Computed values

K3P (potassium phosphide) [#194] (element: P) was studied in BSE on r2SCAN, where its redshift of the first phosphorus K-edge peak from the conduction band onset by the Bethe-Salpeter equation equals -0.7 eV and its X-ray linear dichroism (XLD) at the phosphorus K edge equals 0.110 Mb.